Task: estimate the MACE-MPA-0 (machine-learned potential) result for LaSO (space group Cmce).
Answer: E_form -2.75 eV atom⁻¹

Q: What does PET-MAD-S 1.6 (machine-learned potential) give for RuCu2Al6 (space group P-3m1)?
A: The B_0 is 105 GPa.

Task: estimate the hybrid DFT (HSE06) result for the (100) facet of RbLi2F3 (space group I4/mmm) (d_slab = 5.8 Å).
Answer: CBM depth below vacuum 0.85 eV

Task: estimate the DFT (r2SCAN) result for InSbTe2 (space group R3m).
Answer: a-axis lattice constant 4.377 Å and c 24.23 Å

Q: What does DFT (LDA) give for the neutral point defect V(Al) (next to 8 Al and 4 Ga) in Ga5Al7 (space group C2/m) (supercell size: 36 atoms)?
A: The density of states N(E) averaged over approximately E_F ± 0.4 eV is 0.376 states/eV per atom.

Q: What does GAM give for the (10-11) facet of Pt2PdSi4 (space group R-3m) (d_slab = 9.9 Å)?
A: The calculated bandgap energy is 0.00 eV.

Task: estimate the hybrid DFT (HSE06) result for ZrV4IrGa2 (space group I4/mmm) (remark: doubtful: it includes the strain energy of another functional's geometry).
Answer: E_form -0.18 eV atom⁻¹

Q: What does r2SCAN+rVV10 give for a neutral Zn vacancy (site 2 of 3) in Sr4Zn3Si (space group Pmm2) (32-atom cell)?
A: The density of states N(E) averaged over approximately E_F ± 0.4 eV is 0.739 states/eV per atom.